Simulation summary

Crystal	System	Functional	Remark	Ru 3d5/2 binding energy (referenced to the Fermi level, calibrated to one measured line) [eV]	Ru 3d5/2 core-level shift with respect to the substrate line [eV]	Ru 3d5/2 BE shift from the substrate line (initial-state part only) [eV]	Final-state term of ΔEB(Ru 3d5/2) relative to the substrate peak [eV]
pristine Ru(0001)	surface Ru atom (bonded to 9 Ru, and to C of the adsorbate; level with the adsorbate-free surface's top heavy atom) beside the adsorbed product of the step Ru(EtCp)2 → Ru(EtCp)* + EtCp*, coverage 0.99 × 10¹⁴ cm⁻²	r2SCAN ΔSCF on r2SCAN+rVV10 geometries	its lab check passed, but had no case like this; the product may have lower forms	279.71	-0.28	-0.27	-0.01